Computed values

Task: estimate the r²SCAN result for Ni₃Sn [Pmmn].
Answer: B_0 188 GPa

Q: What does r2SCAN+rVV10 give for CuAsS₂ [Pnma]?
A: The B_0 is 46 GPa.

Task: estimate the r²SCAN result for TiV₂Al₄ [I4/mmm].
Answer: B_0 137 GPa

Q: What does r²SCAN give for Sc₆PdSn₂ [P6̄2m]?
A: The B_0 is 77 GPa.

Task: estimate the r²SCAN result for Zr2TiAg [P4/mmm].
Answer: B_0 107 GPa

Q: What does r²SCAN give for Zr₂Ru₅AlB₂ [P4/mbm]?
A: The B_0 is 241 GPa.

Q: What does r2SCAN+U give for Li₄CrSbO₆ [C2]?
A: The B_0 is 110 GPa.

Q: What does r²SCAN give for TiCu₄Zn [Pmmm]?
A: The B_0 is 144 GPa.

Task: estimate the r²SCAN result for Rh₂Zn₄GeSi [P6̄m2].
Answer: B_0 145 GPa